alpha-lithium nitride, (0001) biaxial strain, ε = +1% / DFT (r2SCAN) / mean clamped-ion dielectric constant: 5.118 / static refractive index n(0) averaged over directions: 2.262 [measured: unstrained Li3N (P6/mmm): refractive index 2.12 (at 589 nm)]